Computed values

r2SCAN meta-GGA gives Ti3ZnGa6 (Cmmm) a net magnetization of 0.00 μ_B/atom.
r2SCAN meta-GGA gives TiRhGe (P-62m) a net magnetization of 0.00 μ_B/atom.
rev-vdW-DF2 gives LiSnF3 (P63mc) a net magnetization of 0.00 μ_B/atom.
DFT (PBE) gives Sr6Sn2NH (Fm-3m) a net magnetization of 0.00 μ_B/atom.
r2SCAN meta-GGA gives GdPt2Cd5 (Immm) (remark: the magnetic order is undecided) a net magnetization of 0.00 μ_B/atom.
r2SCAN+rVV10 gives KRe2N5 (R-3m) a net magnetization of 0.00 μ_B/atom.
r2SCAN+D4 predicts that LuAgOSe (P4/nmm) has a net magnetization of 0.00 μ_B/atom.
HSEsol gives caesium tetrachloropalladate(II) (P4/mmm) a net magnetization of 0.00 μ_B/atom.
r2SCAN+rVV10 predicts that Rb3SbBrCl5 (P1) has a net magnetization of 0.00 μ_B/atom.
HSE06 hybrid DFT gives Lu4In2O9 (Pmm2) a net magnetization of 0.00 μ_B/atom.
r2SCAN meta-GGA gives Ca3HgN (Cmcm) a net magnetization of 0.04 μ_B/atom.
DFT (PBE) predicts that ScCrSi (Pnma) has a net magnetization of 0.00 μ_B/atom.
HSEsol gives RbPS3 (P212121) a net magnetization of 0.00 μ_B/atom.
r2SCAN meta-GGA predicts that KPbAs (P63/mmc) has a net magnetization of 0.00 μ_B/atom.
r2SCAN+rVV10 predicts that potassium vanadium trioxide (Ima2) has a net magnetization of 0.00 μ_B/atom.
r2SCAN meta-GGA predicts that Hg3O2Cl2 (I213) has a net magnetization of 0.00 μ_B/atom.
DFT (PBE) predicts that spinel lithium manganate has a net magnetization of 1.00 μ_B/atom.
r2SCAN meta-GGA gives Gd3SnC (Pm-3m) a net magnetization of 4.37 μ_B/atom.
r2SCAN meta-GGA predicts that Ti4WMoAl2 (P4/mmm) has a net magnetization of 0.00 μ_B/atom.
DFT (PBE) gives beryllium carbonate (P-6) a net magnetization of 0.00 μ_B/atom.
r2SCAN meta-GGA predicts that BaCd2(AsO4)2 (R-3) has a net magnetization of 0.00 μ_B/atom.
DFT (PBE) gives Sc2SnS (R-3m) a net magnetization of 0.00 μ_B/atom.
r2SCAN+rVV10 gives Rb2HgS2 (Pa-3) a net magnetization of 0.00 μ_B/atom.
r2SCAN meta-GGA predicts that NaY2CuS4 (Cmcm) has a net magnetization of 0.00 μ_B/atom.
r2SCAN+U gives NiPtO3 (Cmmm) a net magnetization of 0.00 μ_B/atom.
DFT (PBEsol) gives CeAcF6 (P21/m) (remark: the magnetic order is undecided) a net magnetization of 0.12 μ_B/atom.
r2SCAN+rVV10 gives CsAl(CN2)2 (I4/mcm) a net magnetization of 0.00 μ_B/atom.
r2SCAN meta-GGA predicts that NaCuMnSe2 (P63mc) has a net magnetization of 0.00 μ_B/atom.
r2SCAN meta-GGA gives SrPdBi (Pnma) a net magnetization of 0.00 μ_B/atom.
r2SCAN meta-GGA predicts that CaTa2S4 (Pnnm) has a net magnetization of 0.00 μ_B/atom.
DFT (PBE) predicts that LiMgMn2Te4 (I-42m) has a net magnetization of 0.00 μ_B/atom.
DFT (PBE) predicts that Cs2AgMoCl6 (Fm-3m) has a net magnetization of 0.00 μ_B/atom.